We ran RPBE+D3 on SrAg$_2$As$_2$ in I4/mmm, tetragonal and found that its density of states within about 0.4 eV of the Fermi energy is 0.352 states/eV per atom.
We ran r²SCAN on aluminum at the nickel position in epsilon-FeSi-type NiSi (6.25% Al-doped) and found that its density of states within about 0.4 eV of the Fermi energy is 0.387 states/eV per atom.
We ran r²SCAN on neutral antisite antimony on the aluminum sublattice in InAlNSb in P3m1, trigonal (36-atom simulation cell) and found that its density of states within about 0.4 eV of the Fermi energy is 0.197 states/eV per atom.
When nitrogen at the carbon position in TiC in P6$_3$/mmc, hexagonal (site fraction 1/16) is calculated with GGA-PBE, the density of states within about 0.4 eV of the Fermi energy is 0.176 states/eV per atom.
We ran GGA-PBEsol on nickel at the cobalt position in fluorite-type CoSi$_2$ (site fraction 1/8) and found that its density of states within about 0.4 eV of the Fermi energy is 0.331 states/eV per atom.
When the WN(10$\bar{1}$0) surface in P6$_3$mc, hexagonal (7.5 Å thick) is calculated with PW91, the density of states within about 0.4 eV of the Fermi energy is 0.575 states/eV per atom.
We ran LDA on germanium at the silicon position (next to 6 Ni, 1 Pt and 6 Si) in PtNi$_3$Si$_4$ in R3, rhombohedral (25% Ge-doped) and found that its density of states within about 0.4 eV of the Fermi energy is 0.387 states/eV per atom.
When hafnium at the tantalum position in TaSi$_2$ in P3$_1$12, trigonal (site fraction 1/9) is calculated with GGA-PBE, the density of states within about 0.4 eV of the Fermi energy is 0.279 states/eV per atom.